{"compound": "tetragonal AuBiSr₂", "space_group": "P4/mmm", "system": "neutral Au interstitial (Auᵢ), 32-atom cell, μ_i = μ_i(pure element)", "method": "r2SCAN+SOC", "remark": "doubtful: it includes the strain energy of another functional's geometry", "formation enthalpy [eV]": -0.4}
{"compound": "tetragonal AsTeY", "space_group": "P4/nmm", "system": "neutral antisite As on the Te sublattice (AsTe), 48-atom cell, μ_i = μ_i(pure element)", "method": "r2SCAN+SOC", "remark": "doubtful: it includes the strain energy of another functional's geometry", "formation enthalpy [eV]": 0.8}
{"compound": "hexagonal GeSiSn₂", "space_group": "P6̄m2", "system": "neutral missing Sn atom (VSn) (next to 3 Ge and 1 Sn), 32-atom cell, μ_i = μ_i(pure element)", "method": "LDA", "remark": "doubtful: it includes the strain energy of another functional's geometry", "formation enthalpy [eV]": 2.6}
{"compound": "hexagonal Al₂P₂Sr", "space_group": "P6₃/mmc", "system": "neutral Al interstitial (Alᵢ), 40-atom cell, μ_i = μ_i(pure element)", "method": "AM05", "remark": "doubtful: it includes the strain energy of another functional's geometry", "formation enthalpy [eV]": 1.4}
{"compound": "trigonal BeMgTe₄Zn₂", "space_group": "P3m1", "system": "neutral missing Te atom (VTe) (next to 3 Mg and 1 Zn), 32-atom cell, μ_i = μ_i(pure element)", "method": "r2SCAN-L", "remark": "doubtful: it includes the strain energy of another functional's geometry", "formation enthalpy [eV]": 3.2}
{"compound": "Pd2AuZn3", "space_group": "P4/mmm", "system": "neutral Au-on-Pd antisite, 24-atom cell, from the pure elements", "method": "PET-OMAD-S (machine-learned potential)", "formation enthalpy [eV]": 0.7}
{"compound": "trigonal Hf₃Pt₂S₃Se₇", "space_group": "P3m1", "system": "neutral missing Hf atom (VHf) (site 1 of 3), 45-atom cell, μ_i = μ_i(pure element)", "method": "PET-OMAD-S+D3(BJ) (machine-learned potential)", "formation enthalpy [eV]": 6.4}
{"compound": "trigonal C₄MoNb₆Ta", "space_group": "P3m1", "system": "neutral antisite Nb on the Mo sublattice (NbMo), 48-atom cell, μ_i = μ_i(pure element)", "method": "r2SCAN+SOC", "remark": "doubtful: it includes the strain energy of another functional's geometry", "formation enthalpy [eV]": -0.6}
{"compound": "BiCO₃", "system": "neutral missing C atom (VC) in a sheet, 40-atom cell, μ_i = μ_i(pure element)", "method": "r2SCAN", "remark": "doubtful", "formation enthalpy [eV]": 8.5}
{"compound": "monoclinic Cl₆MgMn₂", "space_group": "C2/m", "system": "neutral missing Cl atom (VCl) (next to 2 Mg and 1 Mn), 36-atom cell, μ_i = μ_i(pure element)", "method": "r2SCAN+rVV10", "remark": "not the ground state; doubtful: the run may have ended in a false, metastable or unconverged electronic or spin state", "formation enthalpy [eV]": 4.9}
{"compound": "NbVI6", "space_group": "P-31m", "system": "neutral I vacancy, 24-atom cell, from the pure elements", "method": "r2SCAN+rVV10", "formation enthalpy [eV]": 2.3}
{"compound": "monoclinic Al₈As₃Sb₅", "space_group": "Pm", "system": "neutral missing Al atom (VAl) (site 4 of 6), 64-atom cell, μ_i = μ_i(pure element)", "method": "HSE06", "remark": "doubtful: it includes the strain energy of another functional's geometry", "formation enthalpy [eV]": 3.6}
{"compound": "tetragonal Al₈Hf₂Ir", "space_group": "P4/mmm", "system": "neutral interstitial O (Oᵢ), 33-atom cell, μ_i = μ_i(pure element)", "method": "PBEsol", "formation enthalpy [eV]": -3.2}
{"compound": "rhombohedral Ga₃InS₄", "space_group": "R3m", "system": "neutral S interstitial (Sᵢ), 32-atom cell, μ_i = μ_i(pure element)", "method": "vdW-DF-C09", "remark": "doubtful: it includes the strain energy of another functional's geometry", "formation enthalpy [eV]": 1.7}
{"compound": "monoclinic Cd₂SnTe₅Zn₂", "space_group": "Cm", "system": "neutral antisite Zn on the Cd sublattice (ZnCd), 30-atom cell, μ_i = μ_i(pure element)", "method": "MACE-MPA-0+D3(BJ) (machine-learned potential)", "formation enthalpy [eV]": 0.0}
{"compound": "triclinic CdMgTe₁₀Zn₈", "space_group": "P1", "system": "neutral missing Te atom (VTe) (site 9 of 10), 40-atom cell, μ_i = μ_i(pure element)", "method": "TM", "remark": "doubtful: it includes the strain energy of another functional's geometry", "formation enthalpy [eV]": 3.1}